Formula	Symmetry	System	Method	Remark	Result
MgO	Fm-3m	vacancy of Mg, charge +2, spin 2, about D4h symmetry, nucleus: O with 5 Mg at 2.13 to 2.25 Å, with the most spin, mean of 4 alike	DD-PBE0 on HSE06 geometries	HSE06, which gave the structure, may spread the hole too far	isotropic ¹⁷O hyperfine coupling a -12.7 MHz; axial ¹⁷O hyperfine coupling b (A∥ = a + 2b) -30.3 MHz; quadrupole coupling eQVzz/h of ¹⁷O -15.4 MHz; net spin on the atom (in its Voronoi cell) 0.827 electrons
alpha-quartz SiO2	P3221	Au on Si's site, charge -2, spin 1/2, about C1 symmetry, nucleus: O with 2 Si at 1.61 to 1.62 Å, 3.49 Å from the atom with the most spin	hybrid DFT (HSE06)	-	isotropic ¹⁷O hyperfine coupling a -3.69 MHz; axial ¹⁷O hyperfine coupling b (A∥ = a + 2b) -0.88 MHz; quadrupole coupling eQVzz/h of ¹⁷O -5.44 MHz; field-gradient asymmetry η 0.19; net spin on the atom (in its Voronoi cell) 0.012 electrons; net p spin on the atom (in its PAW sphere) 0.003 electrons
InGaZnO4	P2/m	vacancy of Zn next to interstitial H, Ga and Zn ordered in rows, charge 0, spin 1/2, about C1 symmetry, nucleus: O with 1 Ga at 1.94 Å and 3 In at 2.21 to 2.23 Å, 2.67 Å from the atom with the most spin	hybrid DFT (HSE06)	this charge is never the stable one	isotropic ¹⁷O hyperfine coupling a -5.71 MHz; axial ¹⁷O hyperfine coupling b (A∥ = a + 2b) -7.20 MHz; quadrupole coupling eQVzz/h of ¹⁷O -1.56 MHz; field-gradient asymmetry η 0.70; net spin on the atom (in its Voronoi cell) 0.038 electrons; net s spin on the atom (in its PAW sphere) 0.001 electrons
m-HfO2	-	W_Hf, charge +1, spin 1/2, about C1 symmetry, nucleus: O with 1 W at 2.08 Å and 3 Hf at 2.19 to 2.31 Å, 2.08 Å from the atom with the most spin, mean of 2 alike	hybrid DFT (HSE06)	-	isotropic ¹⁷O hyperfine coupling a 0.25 MHz; axial ¹⁷O hyperfine coupling b (A∥ = a + 2b) -5.77 MHz; quadrupole coupling eQVzz/h of ¹⁷O -2.80 MHz; field-gradient asymmetry η 0.33; net spin on the atom (in its Voronoi cell) 0.038 electrons; net p spin on the atom (in its PAW sphere) 0.013 electrons
corundum (Al2O3)	-	(Va_Al–C_Al) defect complex, charge +1, spin 3/2, about C1 symmetry, nucleus: O with 4 Al at 1.85 to 2.07 Å, 2.44 Å from the atom with the most spin	PBEsol on HSE06 geometries	a state with opposed spins is lower; the ground state is unsure	isotropic ¹⁷O hyperfine coupling a -4.66 MHz; axial ¹⁷O hyperfine coupling b (A∥ = a + 2b) -8.91 MHz; net spin on the atom (in its Voronoi cell) 0.173 electrons
zircon-type HfSiO4	-	Si_Hf, charge +1, spin 1/2, about C1 symmetry, nucleus: O with 2 Si at 1.69 to 1.79 Å and 1 Hf at 2.52 Å, 2.64 Å from the atom with the most spin	PBEsol on HSE06 geometries	a lower, rearranged state exists	isotropic ¹⁷O hyperfine coupling a -5.55 MHz; axial ¹⁷O hyperfine coupling b (A∥ = a + 2b) -4.67 MHz; quadrupole coupling eQVzz/h of ¹⁷O -5.99 MHz; net spin on the atom (in its Voronoi cell) 0.028 electrons
4H-SiC	P6_3mc, no. 186	(Va_C–O_C) defect complex, 4H polytype, charge -1, spin 1/2, on the hexagonal site of C and the quasi-cubic site of C, about Cs symmetry, nucleus: O with 3 Si at 1.81 to 1.85 Å, part of the defect, 2.83 Å from the atom with the most spin	r2SCAN on HSE06 geometries	in a test radical the isotropic part was over 25% off the all-electron value	isotropic ¹⁷O hyperfine coupling a -71.6 MHz; axial ¹⁷O hyperfine coupling b (A∥ = a + 2b) -1.52 MHz
α-quartz GeO2	P3_121, no. 152	(Va_O–Va_O) defect complex, charge +1, spin 1/2, about C1 symmetry, nucleus: O with 2 Ge at 1.73 to 1.76 Å, 3.88 Å from the atom with the most spin	hybrid DFT (HSE06)	this charge is never the stable one	isotropic ¹⁷O hyperfine coupling a -16.4 MHz; axial ¹⁷O hyperfine coupling b (A∥ = a + 2b) -7.51 MHz; quadrupole coupling eQVzz/h of ¹⁷O -7.53 MHz; field-gradient asymmetry η 0.60; net spin on the atom (in its Voronoi cell) 0.042 electrons; net s spin on the atom (in its PAW sphere) 0.002 electrons
ZrHfO4	Pc, no. 7	O_i, polar orthorhombic phase, Hf and Zr in alternate (001) planes, charge -1, spin 1/2, about C1 symmetry, nucleus: O with 1 O at 2.00 Å, 2 Hf at 2.07 to 2.44 Å and 2 Zr at 2.11 to 2.87 Å, part of the defect and with the most spin	r2SCAN on HSE06 geometries	this charge is never the stable one; in a test radical the isotropic part was over 25% off the all-electron value	isotropic ¹⁷O hyperfine coupling a -88.8 MHz; axial ¹⁷O hyperfine coupling b (A∥ = a + 2b) -85.2 MHz
beta-Si3N4	-	(O_i–O_N) defect complex, charge 0, spin 1/2, on the N site with 3 Si at a mean 1.73 Å, about Cs symmetry, nucleus: O with 2 Si at 1.65 Å, part of the defect, 4.56 Å from the atom with the most spin	hybrid DFT (HSE06)	-	isotropic ¹⁷O hyperfine coupling a -0.03 MHz; axial ¹⁷O hyperfine coupling b (A∥ = a + 2b) -0.12 MHz; quadrupole coupling eQVzz/h of ¹⁷O -5.56 MHz; field-gradient asymmetry η 0.30; net spin on the atom (in its Voronoi cell) 0.000 electrons
c-In2O3	-	(O_i–O_i) defect complex, charge +1, spin 1/2, about C1 symmetry, nucleus: O with 1 O at 1.33 Å and 2 In at 2.23 to 2.28 Å, 1.33 Å from the atom with the most spin	PBEsol on HSE06 geometries	-	isotropic ¹⁷O hyperfine coupling a -12.2 MHz; axial ¹⁷O hyperfine coupling b (A∥ = a + 2b) -50.9 MHz; quadrupole coupling eQVzz/h of ¹⁷O -14.1 MHz; net spin on the atom (in its Voronoi cell) 0.299 electrons
monoclinic Ga2O3	-	Ga_i, charge +2, spin 1/2, about Cs symmetry, nucleus: O with 4 Ga at 1.90 to 2.17 Å, 2.93 Å from the atom with the most spin	r2SCAN on HSE06 geometries	this charge is never the stable one; in a test radical the isotropic part was over 25% off the all-electron value	isotropic ¹⁷O hyperfine coupling a -78.3 MHz; axial ¹⁷O hyperfine coupling b (A∥ = a + 2b) -9.64 MHz
A-type La2O3	-	F_O, charge 0, spin 1/2, on the O site with 6 La at a mean 2.73 Å, about C3v symmetry, nucleus: O with 4 La at 2.33 to 2.46 Å, 2.46 Å from the atom with the most spin, mean of 3 alike	PBEsol on HSE06 geometries	this charge is never the stable one; the defect's images may have set the spin's place	isotropic ¹⁷O hyperfine coupling a -0.23 MHz; axial ¹⁷O hyperfine coupling b (A∥ = a + 2b) -2.64 MHz; net spin on the atom (in its Voronoi cell) 0.053 electrons
monoclinic ZrO2	P2_1/c, no. 14	O_i, charge +1, spin 1/2, about C1 symmetry, nucleus: O with 3 Zr at 2.06 to 2.15 Å and 1 O at 2.32 Å, 2.32 Å from the atom with the most spin	PBEsol on HSE06 geometries	this charge is never the stable one	isotropic ¹⁷O hyperfine coupling a -16.9 MHz; axial ¹⁷O hyperfine coupling b (A∥ = a + 2b) -18.2 MHz; quadrupole coupling eQVzz/h of ¹⁷O 1.08 MHz; net spin on the atom (in its Voronoi cell) 0.114 electrons